YAl3N4 in Cm, Cu on Y's site, an ordered alloy
functional: DFT-r2SCAN
remark: this charge state isn't settled
distance from the Cu atom to its nearest neighbour, N (charge +2): 1.90 Å
displacement of the Cu atom from the lattice site (charge +2): 0.54 Å